Computed values

hafnium in P6<sub>3</sub>/mmc, Sb substituting for Hf at the I2 intrinsic stacking fault on (0001) | r2SCAN meta-GGA | distance between antimony and its closest atom, for Sb on the site nearest the fault plane 3.137 angstrom | nearest-neighbor distance of Sb far from the fault 3.127 angstrom | relaxation volume far from the fault -3.0 Å3